Calculated properties

When indium on the lead site (In$_\text{Pb}$) in galena (lead monosulfide) (12.5% In) is calculated with HSEsol (remark: doubtful: the step to a band edge, which was taken from another method's bands, may not hold here), the calculated HOMO-LUMO gap is 0.000 eV.

When monoclinic ZnSnSe$_2$ (Pm) is calculated with PBEsol, the calculated HOMO-LUMO gap is 0.098 eV.

We ran WC on a neutral Sb vacancy (site 7 of 7) in InGa4Al2Sb7 (Cm) (42-atom cell) and found that its calculated HOMO-LUMO gap is 0.000 eV.

When a neutral cadmium-site vacancy (V$_\text{Cd}$) (next to 1 S and 3 Se) in trigonal ordered CdS$_{0.5}$Se$_{0.5}$ (P3m1) (32-atom cell) is calculated with revPBE, the calculated HOMO-LUMO gap is 0.000 eV.